Crystal; System; Method; Remark; Result
wurtzite Al0.75Sc0.25N with charge-compensating vacancies on 4.17% of cation sites and 4.17% of N sites; cell and ions relaxed to zero stress, single Al34Sc12N46 SQS cell; r2SCAN+rVV10; -; "mean Born effective charge of Al (perpendicular to c) 2.58 e; mean Born effective charge of Al (along c) 2.65 e; mean Born effective charge of Sc (perpendicular to c) 3.00 e; mean Born effective charge of Sc (along c) 3.30 e; mean Born effective charge of N (perpendicular to c) -2.69 e; mean Born effective charge of N (along c) -2.82 e"
wurtzite AlN co-doped with Zn (16.7% of cation sites) and Ge (16.7% of cation sites); cell and ions relaxed to zero stress, single Al32Zn8Ge8N48 SQS cell; r2SCAN+rVV10; -; "mean Born effective charge of Al (perpendicular to c) 2.59 e; mean Born effective charge of Al (along c) 2.72 e; mean Born effective charge of Zn (perpendicular to c) 1.81 e; mean Born effective charge of Zn (along c) 1.94 e; mean Born effective charge of Ge (perpendicular to c) 3.07 e; mean Born effective charge of Ge (along c) 3.21 e"
tetragonal (P42/nmc) HfO2 with Al on 6.25% of the cation sites and compensating vacancies on 1.56% of the O sites; clamped to the polar phase's (111) plane at +2% biaxial strain, in its own lowest orientation, one quasi-random Hf30Al2O63 cell; r2SCAN+rVV10; the tetragonal cell is distorted, and is tetragonal only on average; "mean Born effective charge of Al 3.08 e; mean Born effective charge of Hf 5.16 e; mean Born effective charge of O -2.55 e"
wz-AlN with a cation-site Fe concentration of 4.17%; cell and ions relaxed to zero stress, single Al46Fe2N48 SQS cell; r2SCAN+rVV10; -; "mean Born effective charge of Al (perpendicular to c) 2.55 e; mean Born effective charge of Al (along c) 2.70 e; mean Born effective charge of Fe (perpendicular to c) 2.12 e; mean Born effective charge of Fe (along c) 2.36 e; mean Born effective charge of N (perpendicular to c) -2.53 e; mean Born effective charge of N (along c) -2.69 e"
aluminum-doped Hf0.5Zr0.5O2, monoclinic P21/c polymorph, 6.25% cation-site substitution, 1.56% of O sites vacant as compensation; in-plane lattice fixed to the polar phase's (001) plane at +3% biaxial strain, most stable orientation of this phase, one Hf15Zr15Al2O63 special quasirandom structure; r2SCAN+rVV10; -; "mean Born effective charge of Al 3.32 e; mean Born effective charge of Hf 5.10 e; mean Born effective charge of Zr 5.19 e; mean Born effective charge of O -2.55 e"
wurtzite AlN with Si on 6.25% of the cation sites and compensating vacancies on 2.08% of the cation sites; stress-free, one quasi-random Al44Si3N48 cell; r2SCAN+rVV10; -; "mean Born effective charge of Al (perpendicular to c) 2.54 e; mean Born effective charge of Al (along c) 2.70 e; mean Born effective charge of Si (perpendicular to c) 3.08 e; mean Born effective charge of Si (along c) 3.16 e; mean Born effective charge of N (perpendicular to c) -2.52 e; mean Born effective charge of N (along c) -2.67 e"
wurtzite AlN co-doped with Zn (8.33% of cation sites) and Ti (8.33% of cation sites); (0001) film, +3% epitaxial strain, one Al40Zn4Ti4N48 SQS supercell; r2SCAN+rVV10; -; "mean Born effective charge of Al (perpendicular to c) 2.61 e; mean Born effective charge of Al (along c) 2.81 e; mean Born effective charge of Zn (perpendicular to c) 1.85 e; mean Born effective charge of Zn (along c) 2.12 e; mean Born effective charge of Ti (perpendicular to c) 3.38 e; mean Born effective charge of Ti (along c) 4.22 e"
wz-AlN with a cation-site Lu concentration of 8.33%; (0001) film, -3% epitaxial strain, one Al44Lu4N48 SQS supercell; r2SCAN+rVV10; -; "mean Born effective charge of Al (perpendicular to c) 2.55 e; mean Born effective charge of Al (along c) 2.68 e; mean Born effective charge of Lu (perpendicular to c) 2.87 e; mean Born effective charge of Lu (along c) 2.98 e; mean Born effective charge of N (perpendicular to c) -2.58 e; mean Born effective charge of N (along c) -2.71 e"
tetragonal (P42/nmc) ZrO2 with Al on 12.5% of the cation sites and compensating vacancies on 3.12% of the O sites, with the dopants filling adjacent cation planes in turn, normal to the polar phase's a axis; Zr28Al4O62 supercell, cell shape and volume relaxed to zero stress; r2SCAN+rVV10; -; "mean Born effective charge of Al 3.25 e; mean Born effective charge of Zr 5.29 e; mean Born effective charge of O -2.60 e"
wurtzite AlN with Ca on 8.33% of the cation sites and O on 8.33% of the anion sites; stress-free, one quasi-random Al44Ca4N44O4 cell; r2SCAN+rVV10; -; "mean Born effective charge of Al (perpendicular to c) 2.54 e; mean Born effective charge of Al (along c) 2.68 e; mean Born effective charge of Ca (perpendicular to c) 2.25 e; mean Born effective charge of Ca (along c) 2.32 e; mean Born effective charge of N (perpendicular to c) -2.54 e; mean Born effective charge of N (along c) -2.68 e"
wurtzite Al0.75Sc0.25N with Y on 8.33% of the cation sites; (0001) film at +2% biaxial strain, one quasi-random Al32Sc12Y4N48 cell; r2SCAN+rVV10; -; "mean Born effective charge of Al (perpendicular to c) 2.64 e; mean Born effective charge of Al (along c) 2.78 e; mean Born effective charge of Y (perpendicular to c) 3.17 e; mean Born effective charge of Y (along c) 3.42 e; mean Born effective charge of Sc (perpendicular to c) 2.98 e; mean Born effective charge of Sc (along c) 3.37 e"
wurtzite polymorph of Al0.67Sc0.33N with As substituting for 4.17 of every 100 anions; cell and ions relaxed to zero stress, single Al32Sc16N46As2 SQS cell; r2SCAN+rVV10; -; "mean Born effective charge of Al (perpendicular to c) 2.66 e; mean Born effective charge of Al (along c) 2.70 e; mean Born effective charge of Sc (perpendicular to c) 3.01 e; mean Born effective charge of Sc (along c) 3.39 e; mean Born effective charge of N (perpendicular to c) -2.82 e; mean Born effective charge of N (along c) -2.93 e"